Simulation summary

Mg2ZrO4 (I41/amd), substitutional Na on the Mg site, 1 in 8
functional: r²SCAN+D3(BJ)-ATM
total magnetization of the cell: 1 μ_B
largest local spin magnetic moment μ_spin: 0.148 μ_B

BaCaGeS4 (P21/m), substitutional Cl on the S site (site 1 of 3), 1 in 16
functional: TASK
total magnetization of the cell: 1 μ_B
largest local spin magnetic moment μ_spin: 0.338 μ_B

LaMnF5 (C2/c), substitutional Sc on the La site, 1 in 4
functional: DFT-LDA
remark: not the ground state
total magnetization of the cell: 20 μ_B
largest local spin magnetic moment μ_spin: 4.860 μ_B

zinc-blende indium monoantimonide, substitutional W on the In site, 1 in 16
functional: TASK
remark: doubtful: the moment doesn't fit the electron count, so bands are partly filled on this k-mesh
total magnetization of the cell: 1.25 μ_B
largest local spin magnetic moment μ_spin: 1.039 μ_B

CoB2SnO6 (R-3), substitutional Bi on the Sn site, 1 in 4
functional: r²SCAN+rVV10
total magnetization of the cell: 13 μ_B
largest local spin magnetic moment μ_spin: 2.773 μ_B

sodalite-type C4A3, substitutional Rh on the Al site, 1 in 12
functional: PBEsol+SOC
total magnetization of the cell: 1.976 μ_B
largest local spin magnetic moment μ_spin: 1.210 μ_B
largest absolute orbital contribution to an atom's magnetic moment: 0.013 μ_B

ordered InAs0.625Sb0.375 (Pm), substitutional Ti on the In site (site 8 of 8), 1 in 16
functional: DFT (PBEsol)
remark: doubtful: the moment doesn't fit the electron count, so bands are partly filled on this k-mesh
total magnetization of the cell: 0.778 μ_B
largest local spin magnetic moment μ_spin: 0.588 μ_B

manganous carbonate (P2/c), neutral Mn vacancy defect, 40-atom cell
functional: r2SCAN meta-GGA
remark: not the ground state
total magnetization of the cell: 33 μ_B
largest local spin magnetic moment μ_spin: 4.420 μ_B

ordered Hf0.5Ti0.5GeO4 (Cm), neutral native Ge interstitial, 36-atom cell
functional: OFR2
remark: doubtful: a missing or small moment may come from starting with too little spin, or none
total magnetization of the cell: 0.003 μ_B
largest local spin magnetic moment μ_spin: 0.001 μ_B

Mg5Zn3O8 (R-3m), Cu substituting for Mg (site 2 of 3), 6.67% Cu
functional: r2SCAN meta-GGA
total magnetization of the cell: 1 μ_B
largest local spin magnetic moment μ_spin: 0.687 μ_B

trimanganese silicide (P4/mmm), substitutional Ge on the Si site, 1 in 8
functional: DFT (PBEsol)
remark: doubtful: a label or description may not fit the structure that was computed
total magnetization of the cell: 8.511 μ_B
largest local spin magnetic moment μ_spin: 1.928 μ_B

Cu2ZrSSeTe (P-1), neutral Se-on-Cu antisite defect (next to 1 Cu, 2 S, 2 Se and 2 Zr), 24-atom cell
functional: DFT (PBEsol)
remark: doubtful: the moment doesn't fit the electron count, so bands are partly filled on this k-mesh
total magnetization of the cell: 0.726 μ_B
largest local spin magnetic moment μ_spin: 0.214 μ_B

ScIn2Ga3N6 (P3m1), substitutional Ge on the N site (next to 3 Ga and 1 Sc), 1 in 24
functional: r2SCAN meta-GGA
remark: doubtful
total magnetization of the cell: 0.000 μ_B
largest local spin magnetic moment μ_spin: 0.000 μ_B

AuBe5-type UNi5, substitutional Pd on the Ni site (16-fold site), 1 in 20
functional: MS1
remark: doubtful: the moment doesn't fit the electron count, so bands are partly filled on this k-mesh
total magnetization of the cell: 1.102 μ_B
largest local spin magnetic moment μ_spin: 0.549 μ_B

Sr2CoNbO6 (Fm-3m), neutral Li interstitial, 40-atom cell
functional: r²SCAN+rVV10
total magnetization of the cell: 15 μ_B
largest local spin magnetic moment μ_spin: 3.009 μ_B

silver aluminium oxide (P63/mmc), substitutional vanadium on the Ag site, 1 in 8
functional: r2SCAN meta-GGA
total magnetization of the cell: 3.942 μ_B

Cs2SnCl3Br (I4mm), Sb substituting for Sn, 1 in 5
functional: r²SCAN+D3(BJ)
total magnetization of the cell: 1 μ_B
largest local spin magnetic moment μ_spin: 0.369 μ_B

KSrRhH6 (F-43m), neutral Rh vacancy, 36-atom cell
functional: MS2
remark: doubtful
total magnetization of the cell: 0.405 μ_B
largest local spin magnetic moment μ_spin: 0.054 μ_B

cubic perovskite cesium cadmium trichloride, neutral Cs vacancy defect, 35-atom cell
functional: DFT (PBEsol)
remark: doubtful
total magnetization of the cell: 0.138 μ_B
largest local spin magnetic moment μ_spin: 0.006 μ_B

alpha-PbO2-type GeO2 (Pbcn), Bi substituting for Ge, 1 in 8
functional: PBEsol+U
remark: doubtful
total magnetization of the cell: 0.258 μ_B
largest local spin magnetic moment μ_spin: 0.055 μ_B

TaFe2Al (P4/mmm), substitutional Si on the Al site, 1 in 8
functional: HSE06 hybrid DFT
remark: doubtful
total magnetization of the cell: 1 μ_B

FeIr7 (I4/mmm), Mn substituting for Fe, 1 in 4
functional: r2SCAN meta-GGA
remark: doubtful
total magnetization of the cell: 0.596 μ_B

alpha-NiMoO4 (C2/m), Cd substituting for Ni (site 1 of 2), 1 in 4
functional: DFT (PBEsol)
total magnetization of the cell: 6 μ_B
largest local spin magnetic moment μ_spin: 1.522 μ_B

Nb2MoSi2 (P4/mbm), substitutional Cr on the Mo site, 1 in 6
functional: PBEsol+SOC
remark: doubtful
total magnetization of the cell: 1.473 μ_B

K3H2GeNO3 (P-1), Bi substituting for Ge, 1 in 4
functional: DFT (PBEsol)
total magnetization of the cell: 1 μ_B
largest local spin magnetic moment μ_spin: 0.215 μ_B

CuSbS (Pnma), substitutional Nb on the Sb site, 1 in 8
functional: PBEsol+SOC
remark: doubtful: the moment doesn't fit the electron count, so bands are partly filled on this k-mesh
total magnetization of the cell: 1.442 μ_B
largest local spin magnetic moment μ_spin: 0.961 μ_B
largest absolute orbital contribution to an atom's magnetic moment: 0.052 μ_B

Ba2LaTaO6 (R-3), substitutional Zr on the La site, 1 in 4
functional: HSE06 hybrid DFT
remark: doubtful
total magnetization of the cell: 0.500 μ_B
largest local spin magnetic moment μ_spin: 0.081 μ_B

ordered RbCl0.75Br0.25 (I4/mmm), substitutional S on the Cl site (site 1 of 2), 1 in 15
functional: r²SCAN+rVV10
total magnetization of the cell: 1 μ_B
largest local spin magnetic moment μ_spin: 0.856 μ_B

nickelous oxalate (P21/c), substitutional Co on the Ni site, 1 in 4
functional: r²SCAN+rVV10
remark: not the ground state
total magnetization of the cell: 9 μ_B
largest local spin magnetic moment μ_spin: 2.645 μ_B

Na2NiO2 (Cmc21), neutral Ni vacancy defect, 30-atom cell
functional: MVS
total magnetization of the cell: 2.014 μ_B
largest local spin magnetic moment μ_spin: 0.512 μ_B

Ga2Al4AsSb5 (Pmm2), substitutional Ge on the Ga site, 1 in 8
functional: TASK
remark: doubtful
total magnetization of the cell: 0.266 μ_B
largest local spin magnetic moment μ_spin: 0.038 μ_B

CrPtPd6 (P4/mmm), Au substituting for Pt, 1 in 4
functional: DFT (PBEsol)
remark: doubtful
total magnetization of the cell: 7.799 μ_B